Simulation summary

Formula  Case  Method  Remark  Reaction Gibbs free energy (T = 100 °C, p = 1 bar) [kJ/mol]
the gas-phase oxidative addition Ir(Me-amd)(CO)2 + H2 → IrH2(Me-amd)(CO)2  Me-amd: N,N'-dimethylacetamidinate  ωB97M-V//ωB97X-D3(BJ)  this method missed its lab check on transition metals' reaction enthalpies  15.2